DFT results

Calculations on a C atom (bonded to 3 H and Pt) of intact adsorbed Pt(MeCp)Me3 on adsorbate-free Mo (110) facet (surface coverage 0.89 nm⁻²) with r²SCAN ΔSCF on r²SCAN+rVV10 geometries (remark: not checked against measurements; partly dissociated, with a bond stretched by over 18%) yield a C 1s binding energy plus the adsorbate-free surface's work function, minus the 1s binding energy of C bonded to 3 H and Pt in gas-phase Pt(MeCp)Me3 of -1.04 eV and an initial-state part of the C 1s shift (relative to C bonded to 3 H and Pt in gaseous Pt(MeCp)Me3, after adding the adsorbate-free surface's work function) of 1.13 eV.

Calculations on a C atom (in C6H16HfN2; bonded to 2 H, N and C; one of 2 alike) of the adsorbed product of the step O-H* + O-Hf(NEtMe)3* → (O)2Hf(NEtMe)2* + HNEtMe (earlier: Hf(NEtMe)4 binds at O-H and loses NEtMe as HNEtMe) on amorphous HfO2 bearing 6.7 OH groups per square nanometer (surface coverage 0.84 nm⁻²) with HSE06 ΔSCF on r²SCAN+rVV10 geometries (remark: not checked against measurements; one small patch, and a learned potential made the glass; the product may have lower forms) yield a C 1s chemical shift referenced to the carbon atom bonded to 2 H, N and C in the free tetrakis(ethylmethylamido)hafnium molecule of -0.71 eV.

With HSE06 ΔSCF on r²SCAN+rVV10 geometries, we obtain for a C atom (bonded to 2 H and 2 C; one of 2 alike) of intact adsorbed BuSH on bare Ge(100) in the p(2×2) buckled-dimer reconstruction (surface coverage 0.78 nm⁻²) (remark: not checked against measurements) a core-level C 1s binding-energy shift (relative to C bonded to 2 H and 2 C in gaseous BuSH, the lower in binding energy of 2 such) of -0.71 eV.

Calculations on a C atom (in C7H9Ru; bonded to H, 2 C and Ru; one of 4 alike) of the adsorbed product of the step Ru(EtCp)2 → Ru(EtCp)* + EtCp* on Ru(0001), with a quarter layer of O in hcp hollows (2×2) (coverage 0.99 per nm²) with r²SCAN ΔSCF on r²SCAN+rVV10 geometries (remark: not checked against measurements; the product may have lower forms) yield a core-level C 1s binding-energy shift (relative to C bonded to H, 2 C and Ru in gaseous Ru(EtCp)2, the lower in binding energy of 2 such, after adding the adsorbate-free surface's work function) of 0.26 eV, an initial-state part of the C 1s shift (relative to C bonded to H, 2 C and Ru in gaseous Ru(EtCp)2, the lower in binding energy of 2 such, after adding the adsorbate-free surface's work function) of 2.27 eV and a final-state (screening) part of the C 1s shift (relative to C bonded to H, 2 C and Ru in gaseous Ru(EtCp)2, the lower in binding energy of 2 such, after adding the adsorbate-free surface's work function) of -2.01 eV.

Calculations on a C atom (bonded to H and 2 C, and to Ru of the surface; one of 5 alike) of intact adsorbed NiCp2 on bare RuAl(110) surface (surface coverage 1.00 nm⁻²) with PBEsol ΔSCF on r²SCAN+rVV10 geometries (remark: not checked against measurements; partly dissociated, with a bond stretched by over 18%) yield a shift in C 1s core ionisation energy (binding energy plus adsorbate-free surface work function) relative to carbon attached to 4 H in CH4 gas of -1.90 eV.

With HSE06 ΔSCF on r²SCAN+rVV10 geometries, we obtain for a C atom (in C5H10O2; bonded to 3 H and C; one of 3 alike) of reacted tBuCOOH (turned into C6H13O2 (with CH3 from the slab, on Si)) on amorphous SiO2 with surface densities of 2.1 OSi(CH3)3 and 2.1 OH per nm² (surface coverage 0.69 nm⁻²) (remark: not checked against measurements; one small patch, and a learned potential made the glass; the surface is metastable, as it has a lower form; other products may be lower) a core-level C 1s binding-energy shift (relative to C bonded to 3 H and C in gaseous tBuCOOH, a mean over 3 such atoms) of -1.29 eV.

Calculations on a C atom (bonded to 2 F and C, and to Ge of the surface) of intact adsorbed hexafluorobutadiene on clean Si0.5Ge0.5(100)-p(2×2) with buckled dimers (surface coverage 0.82 nm⁻²) with r²SCAN ΔSCF on r²SCAN+rVV10 geometries (remark: not checked against measurements; one random arrangement of the alloy) yield a C 1s binding energy shift relative to C bonded to 2 F and C in gas-phase C4F6 of -2.54 eV, a C 1s BE shift due to initial-state effects (ref. C bound to 2 F and C in C4F6 vapour) of -0.40 eV and a C 1s BE shift due to final-state effects (ref. C bound to 2 F and C in C4F6 vapour) of -2.14 eV.

With r²SCAN ΔSCF on r²SCAN+rVV10 geometries, we obtain for a C atom (in C12H10Co2O6; bonded to O and Co; one of 4 alike) of reacted dicobalt hexacarbonyl tert-butylacetylene (rearranged) on adsorbate-free Al (111) facet (surface coverage 0.91 nm⁻²) (remark: not checked against measurements; other products may be lower) a core-level C 1s binding-energy shift (relative to C bonded to O and Co in gaseous CCTBA, a mean over 6 such atoms, after adding the adsorbate-free surface's work function) of -2.63 eV, an initial-state part of the C 1s shift (relative to C bonded to O and Co in gaseous CCTBA, a mean over 6 such atoms, after adding the adsorbate-free surface's work function) of -0.39 eV and a final-state (screening) part of the C 1s shift (relative to C bonded to O and Co in gaseous CCTBA, a mean over 6 such atoms, after adding the adsorbate-free surface's work function) of -2.24 eV.

Calculations on a C atom (in C6H6N; bonded to N and 2 C) of the adsorbed product of the step OH* + aniline → NHPh* + H2O on hydroxylated hexagonal La2O3(0001), with 10.0 OH per nm² (coverage 0.83 per nm²) with PBEsol ΔSCF on r²SCAN+rVV10 geometries (remark: not checked against measurements; one of several forms of this termination; the surface is metastable, as it has a lower form; the product may have lower forms; a little less sure, as it converged slowly) yield a C 1s core-electron binding energy shift (ΔCEBE) relative to C bonded to N and 2 C in an isolated aniline molecule of -2.08 eV.

Calculations on a C atom (bonded to 1 C at 1.52 Å and 3 Si at 1.97 to 1.98 Å; 1.6 Å from the defect's centre; 3.2 Å into the 4H-SiC from the interface at the C face (000-1) of 4H-SiC) at a Si vacancy (charge +2; 3.8 Å into the 4H-SiC from the interface at the C face (000-1) of 4H-SiC) in a stack of SiO2 on 4H-SiC(0001) and (000-1) with PBEsol ΔSCF on HSE06 geometries (remark: atoms' shifts narrowly missed their lab check; one small model of the interface; atoms move off their sites) yield a C 1s core-level shift relative to the same atom in the defect-free structure of 1.67 eV, a C 1s core-level shift in the initial-state approximation, with respect to the same atom in the absence of the defect of 1.93 eV and a core-hole screening contribution to the C 1s shift with respect to the same atom in the absence of the defect of -0.26 eV.

Calculations on a C atom (in C12H30N4W; bonded to 3 H and C; one of 6 alike) of reacted W(NtBu)2(NMe2)2 (split into C10H24N3W (on N and Ta) and C2H6N (on Ta)) on distorted form of the adsorbate-free c-TaN(100) surface (surface coverage 0.65 nm⁻²) with PBEsol ΔSCF on r²SCAN+rVV10 geometries (remark: not checked against measurements; the thin slab distorts; the surface is metastable, as it has a lower form; the slab is probably too thin, so it may be 0.4 eV off; other products may be lower; the hole is probably overscreened in this small cell) yield a core-level C 1s binding-energy shift (relative to C bonded to 3 H and C in gaseous W(NtBu)2(NMe2)2, after adding the adsorbate-free surface's work function) of -1.07 eV.

Calculations on a C atom (bonded to 3 H and O) of intact adsorbed SiMe3(OMe) on clean C54-TiSi2(001) slab (surface coverage 0.64 nm⁻²) with r²SCAN ΔSCF on r²SCAN+rVV10 geometries (remark: not checked against measurements; the thin slab distorts; the surface is metastable, as it has a lower form; at best metastable, as a reacted form is lower; a bond of the surface opens) yield a core-level C 1s binding-energy shift (relative to C bonded to 3 H and O in gaseous SiMe3(OMe), after adding the adsorbate-free surface's work function) of -1.28 eV, an initial-state part of the C 1s shift (relative to C bonded to 3 H and O in gaseous SiMe3(OMe), after adding the adsorbate-free surface's work function) of 1.08 eV and a final-state (screening) part of the C 1s shift (relative to C bonded to 3 H and O in gaseous SiMe3(OMe), after adding the adsorbate-free surface's work function) of -2.36 eV.